{"compound": "Sr3AgIn3", "space_group": "C2/m", "method": "r2SCAN", "NN Ag–In separation [Å]": 2.87, "shortest In–In distance [Å]": 3.09, "NN Sr–Ag separation [Å]": 3.32, "NN Sr–In separation [Å]": 3.47}
{"compound": "Tl2AgMnCl5", "space_group": "Cmc2_1", "method": "r2SCAN+U+rVV10", "NN Ag–Cl separation [Å]": 2.49, "NN Mn–Cl separation [Å]": 2.55, "NN Tl–Cl separation [Å]": 3.06}
{"compound": "Mo2CoB2", "space_group": "Immm", "method": "r2SCAN", "shortest B–B distance [Å]": 1.87, "NN Co–B separation [Å]": 2.07, "NN Mo–B separation [Å]": 2.32}
{"compound": "BaIn2Sn4", "space_group": "Cmmm", "method": "r2SCAN", "shortest In–In distance [Å]": 2.88, "NN In–Sn separation [Å]": 3.03, "shortest Sn–Sn distance [Å]": 3.03, "NN Ba–Sn separation [Å]": 3.63}
{"compound": "Li3CuO2", "space_group": "Ibam", "method": "r2SCAN", "NN Cu–O separation [Å]": 1.85, "NN Li–O separation [Å]": 1.96}
{"compound": "Ba2Pt4InSn", "space_group": "P-3m1", "method": "r2SCAN", "NN Pt–In separation [Å]": 2.71, "NN Pt–Sn separation [Å]": 2.72, "NN Ba–Pt separation [Å]": 3.25}
{"compound": "Sr5Zn2Al", "space_group": "I4/mcm", "method": "r2SCAN", "shortest Zn–Zn distance [Å]": 2.43, "NN Sr–Zn separation [Å]": 3.39, "NN Sr–Al separation [Å]": 3.51}
{"compound": "Pd2AuIn", "space_group": "Fm-3m", "method": "r2SCAN", "NN Pd–Au separation [Å]": 2.79, "NN Pd–In separation [Å]": 2.79}
{"compound": "Au5InGa", "space_group": "P4/mmm", "method": "r2SCAN", "NN Au–Ga separation [Å]": 2.62, "shortest Au–Au distance [Å]": 2.96, "NN Au–In separation [Å]": 2.96}
{"compound": "Ca3C3Se", "space_group": "P-6m2", "method": "r2SCAN", "shortest C–C distance [Å]": 1.33, "NN Ca–C separation [Å]": 2.35, "NN Ca–Se separation [Å]": 2.96}
{"compound": "Y5Sb4Te", "space_group": "I4/m", "method": "r2SCAN+rVV10", "NN Y–Sb separation [Å]": 3.05, "NN Y–Te separation [Å]": 3.09}
{"compound": "Ca2InSbO6", "space_group": "C2/m", "method": "r2SCAN", "NN Sb–O separation [Å]": 1.98, "NN In–O separation [Å]": 2.13, "NN Ca–O separation [Å]": 2.31}
{"compound": "Li3Co(CO3)(PO4)", "space_group": "P2_1/m", "method": "r2SCAN+U", "NN C–O separation [Å]": 1.28, "NN P–O separation [Å]": 1.52, "NN Li–O separation [Å]": 1.87, "NN Co–O separation [Å]": 2.01}
{"compound": "MgMn3Pd4", "space_group": "Fmmm", "method": "r2SCAN", "NN Mn–Pd separation [Å]": 2.69, "NN Mg–Pd separation [Å]": 2.72}
{"compound": "FeNi4Zn5", "space_group": "P4/mmm", "method": "r2SCAN", "NN Ni–Zn separation [Å]": 2.48, "NN Fe–Zn separation [Å]": 2.62}
{"compound": "CrPd2Au6", "space_group": "C2/m", "method": "r2SCAN", "NN Cr–Au separation [Å]": 2.80, "NN Pd–Au separation [Å]": 2.81, "shortest Au–Au distance [Å]": 2.83}
{"compound": "La6CoRu2Au", "space_group": "R3", "method": "r2SCAN", "NN La–Co separation [Å]": 2.71, "NN La–Ru separation [Å]": 2.86, "NN La–Au separation [Å]": 3.05}
{"compound": "CaAuGe", "space_group": "Pnma", "method": "r2SCAN", "NN Au–Ge separation [Å]": 2.58, "NN Ca–Au separation [Å]": 3.06, "NN Ca–Ge separation [Å]": 3.08}
{"compound": "BaMg2NiZn", "space_group": "P4/mmm", "method": "r2SCAN", "NN Ni–Zn separation [Å]": 2.43, "NN Mg–Ni separation [Å]": 2.48, "NN Ba–Mg separation [Å]": 3.47}
{"compound": "Y5Ni2As", "space_group": "I4/mcm", "method": "r2SCAN", "shortest Ni–Ni distance [Å]": 2.77, "NN Y–Ni separation [Å]": 2.85, "NN Y–As separation [Å]": 3.17}
{"compound": "Ba4FeRh2O9", "space_group": "P321", "method": "r2SCAN+U", "NN Rh–O separation [Å]": 1.99, "NN Fe–O separation [Å]": 2.08, "NN Ba–O separation [Å]": 2.56}
{"compound": "La3Hf", "space_group": "I4/mmm", "method": "r2SCAN", "NN La–Hf separation [Å]": 3.53, "shortest La–La distance [Å]": 3.53}
{"compound": "CsCuCdF6", "space_group": "Imma", "method": "r2SCAN", "NN Cu–F separation [Å]": 1.87, "NN Cd–F separation [Å]": 2.17, "NN Cs–F separation [Å]": 3.05}
{"compound": "C12H10ClNO2Ru", "space_group": "P-1", "method": "r2SCAN+rVV10", "NN H–C separation [Å]": 1.08, "NN C–O separation [Å]": 1.23, "NN N–C separation [Å]": 1.34, "NN Ru–O separation [Å]": 2.07, "NN Ru–Cl separation [Å]": 2.42}
{"compound": "Mg2Au3Al2", "space_group": "C2/m", "method": "r2SCAN", "NN Au–Al separation [Å]": 2.50, "NN Mg–Au separation [Å]": 2.79}
{"compound": "BaAg2MnV2O8", "space_group": "P-3", "method": "r2SCAN+U", "NN V–O separation [Å]": 1.68, "NN Mn–O separation [Å]": 2.14, "NN Ag–O separation [Å]": 2.32, "NN Ba–O separation [Å]": 2.86}
{"compound": "C18H18Eu2N2O22", "space_group": "P-1", "method": "r2SCAN+rVV10", "NN H–O separation [Å]": 0.97, "NN N–H separation [Å]": 1.06, "NN H–C separation [Å]": 1.08, "NN C–O separation [Å]": 1.24, "shortest C–C distance [Å]": 1.39, "NN Eu–O separation [Å]": 2.34}
{"compound": "RhAu2Sn4", "space_group": "C2/m", "method": "r2SCAN", "NN Rh–Sn separation [Å]": 2.67, "NN Au–Sn separation [Å]": 2.76}
{"compound": "Nd3Au3Bi4", "space_group": "I-43d", "method": "r2SCAN+rVV10", "NN Au–Bi separation [Å]": 2.88, "NN Nd–Au separation [Å]": 3.13}
{"compound": "Cu2Fe3Nb(PO4)6", "space_group": "P1", "method": "r2SCAN+U", "NN P–O separation [Å]": 1.50, "NN Fe–O separation [Å]": 1.91, "NN Nb–O separation [Å]": 1.91, "NN Cu–O separation [Å]": 1.99}
{"compound": "MgZrIr4Zn2", "space_group": "P4/mmm", "method": "r2SCAN", "NN Ir–Zn separation [Å]": 2.65, "NN Mg–Ir separation [Å]": 2.65, "NN Zr–Ir separation [Å]": 2.71}
{"compound": "Th3AlC3", "space_group": "P4/mmm", "method": "r2SCAN", "NN Al–C separation [Å]": 2.05, "NN Th–C separation [Å]": 2.53}